Calculated properties

- As2GeSe4 [R-3m, No. 166]: r2SCAN+rVV10 number of 4s electrons per germanium atom in filled states 1.8, mean energy of the filled germanium 4s states measured from the valence band edge -6.98 eV, number of 4p electrons per germanium atom in filled states 2.0, number of 4s electrons per arsenic atom in filled states 1.9, mean energy of the filled arsenic 4s states measured from the valence band edge -10.56 eV, number of 4p electrons per arsenic atom in filled states 2.7